First-principles data

Formula & Case & Functional & Remark & Mixing enthalpy ΔH$_{mix}$ with respect to Hf$_2$SnS$_6$ and Hf$_2$SnO$_6$ in the same 2D structure [meV/atom] \\
\hline
Hf$_2$SnS$_5$O & isolated sheet & RPBE & doubtful: it includes the strain energy of another functional's geometry & 40.49 \\